## Pu4O4ICl3 (space group I4mm, No. 107)
r²SCAN results
remark: doubtful: the cell and its end members may not have kept one structure
PuOCl–PuOI mixing energy (P4/nmm endmembers as reference): 33.51 meV per atom